## NbRbF6 (Fm-3m)
HSE06 hybrid DFT results
theoretical band-gap energy: 7.9 eV

## Ba3HgSn2 (Pmn21)
r2SCAN+rVV10 results
theoretical band-gap energy: 0.2 eV